First-principles data

Ga$_{5}$AlCu$_{2}$La$_{2}$ (space group No. 38), ε_[001] = -1.2%, uniaxial by r2SCAN+D3(BJ)-ATM -> mean density of states in a window of roughly ±0.2 eV centred on E$_{F}$ 0.338 states/eV per atom, E(ε) − E(0) 0.820 meV atom⁻¹, uniaxial tensile stress (negative in compression) -1.131 GPa